- TbAlSi2O7 (P21/c, #14): r2SCAN+rVV10 shear modulus G 88 GPa, Young modulus 226 GPa
- Er4Zr3O12 (P-1, #2), chromium replacing zirconium (CrZr): the study of a defect in HSE06 (with r2SCAN's lattice and size correction) (remark: 4f levels left out) depth of the defect donor level from the conduction band edge (HSE06 hybrid functional) 4.71 eV, defect acceptor charge transition level (CTL) relative to E_V from the HSE06 hybrid functional 1.99 eV, HSE06 depth of the defect's deepest level from the nearer band edge 1.99 eV